Crystal  System  Theory  Remark  Chlorine-zirconium distance in the transition-state geometry, for the bond that forms [angstrom]  Titanium-fluorine distance in the transition-state geometry, for the bond that forms [angstrom]  Ti-Cl separation at the saddle point (bond broken in the reaction) [angstrom]  F-Zr separation at the saddle point (bond broken in the reaction) [angstrom]  Lower bound on the barrier's imaginary frequency along the reaction coordinate at the transition state [cm-1]
amorphous ZrF4  ligand transfer F* + TiCl4 → Cl* + TiFCl3, which hands Cl to a top Zr atom (originally bonded to 6 F), 1.39 nm² cell  r²SCAN+rVV10  one site of one small amorphous model  2.40  1.86  3.06  2.22  31